Calculated properties

At the CAM-B3LYP level, Sr<sub>3</sub>MgZr<sub>4</sub>O<sub>12</sub> (P-42m) shows a theoretical minimum direct energy gap of 8.601 eV.
According to HSE06, Au<sub>2</sub>CdGeS<sub>4</sub> (Pmn2<sub>1</sub>) ((100) plane strained biaxially by -1.6%) has a theoretical minimum direct energy gap of 2.275 eV.
According to LC-ωPBE, C<sub>9</sub>H<sub>5</sub>N (P-1) has a theoretical minimum direct energy gap of 9.150 eV.
According to LDA, SnGeSi<sub>4</sub>N<sub>8</sub> (I-4) has a theoretical minimum direct energy gap of 2.913 eV.
At the B3PW91 level, LaSO (Cmce) (+3.6% [100]/[001] shear strain) shows a theoretical minimum direct energy gap of 3.602 eV, a strain-induced change in total energy of 2.349 meV atom⁻¹ and a shear stress of 1.064 GPa.
At the N12-SX level, Zr<sub>2</sub>TiS<sub>4</sub>Se<sub>2</sub> (P3m1) ([11-20] axis strained uniaxially by +2%) shows a theoretical minimum direct energy gap of 0.727 eV.
According to HSE12s, BaCa<sub>3</sub>O<sub>4</sub> (Cmmm) (at 1.5 GPa) has a theoretical minimum direct energy gap of 4.589 eV.
According to DD-PBE0, C<sub>2</sub>HgN<sub>2</sub>S<sub>2</sub> (C2/m) has a theoretical minimum direct energy gap of 4.483 eV.
According to DSH, HfSnS4 (P-3m1) has a theoretical minimum direct energy gap of 2.738 eV.
According to r²SCAN, Hf<sub>2</sub>ZrTiO<sub>8</sub> (Pm) (uniaxial [001] strain of +3%, laterally clamped) has a theoretical minimum direct energy gap of 3.986 eV.
At the HSE06+D3 level, C10H4Cl2N4Se4 (P21/c) shows a theoretical minimum direct energy gap of 2.225 eV.
According to vdW-DF-cx, Tl<sub>2</sub>PdF<sub>3</sub>Br (Amm2) (+2.25% [001]/[100] shear strain) has a theoretical minimum direct energy gap of 1.045 eV.
At the evGW0@r2SCAN level, LaSc3As4Se4 (Pm) (+2.25% biaxial strain in the (010) plane, other dimensions held) shows a theoretical minimum direct energy gap of 0.982 eV.
At the B3LYP level, Sr<sub>4</sub>Hf<sub>3</sub>O<sub>10</sub> (I4/mmm) (at 15 GPa) shows a theoretical minimum direct energy gap of 5.891 eV.
According to SCAN+rVV10, AgAlClBr<sub>3</sub> (P1) has a theoretical minimum direct energy gap of 3.830 eV.
At the HSE06 level, Cs<sub>4</sub>TaNb<sub>3</sub>N<sub>8</sub> (P-4) shows a theoretical minimum direct energy gap of 2.813 eV.